Simulation summary

CuZnW2O8 (P1) was studied in DFT-r2SCAN, where its heat of formation equals -1.96 eV per atom.

Within DFT-r2SCAN, Y3GaSe2 (Immm) is found to have a heat of formation of -1.66 eV per atom.

GaAtCl (C2/m) was studied in r2SCAN+rVV10, where its heat of formation equals -0.78 eV per atom.

MgPt9Sn2 (P4/mmm) was studied in DFT-r2SCAN, where its heat of formation equals -0.48 eV per atom.

Within DFT-r2SCAN, ScNi2In (P6_3/mmc) is found to have a heat of formation of -0.43 eV per atom.

Mg16Al12Sn (Cm) was studied in DFT-r2SCAN, where its heat of formation equals -0.01 eV per atom.

Within r2SCAN+rVV10, Rb4LiNp3S8 (R-3m) is found to have a heat of formation of -1.76 eV per atom.

Sc4Ni3Ga16 (P4/mmm) was studied in DFT-r2SCAN, where its heat of formation equals -0.49 eV per atom.

Li2PbSiSe2S2 (C2) was studied in DFT-r2SCAN, where its heat of formation equals -1.01 eV per atom.

TlYCo2Cl8 (R-3) was studied in r2SCAN+U+rVV10, where its heat of formation equals -1.54 eV per atom.

Rb3HgMn2Br9 (P-3m1) was studied in r2SCAN+U+rVV10, where its heat of formation equals -1.40 eV per atom.

CaYNi2P2 (P-3m1) was studied in DFT-r2SCAN, where its heat of formation equals -1.20 eV per atom.